monoclinic CoRuGeSi(100) in P2_1 (4.6-Å-thick slab) was studied in DFT-PBEsol, where its net spin moment equals 0.16 μ_B/atom.
A nanosheet of monoclinic Zr2HfSe5Te in Cm (layer number N = 1) was studied in PBE+D3(BJ) (remark: doubtful: the average over energy may be far from the value at the Fermi level itself, and can even change the other way), where its density of electronic states g(E) within roughly 0.2 eV on either side of the Fermi level equals 0.132 states/eV per atom.
orthorhombic Zn2Cd2MgTe5 in Imm2 was studied in PBE+D3, where its direction-averaged hole mass m_h (harmonic mean) equals 0.233 m_0.
A nanosheet of 1T-hafnium disulphide (2-layer stack) was studied in rev-vdW-DF2, where its electron affinity χ equals 5.39 eV.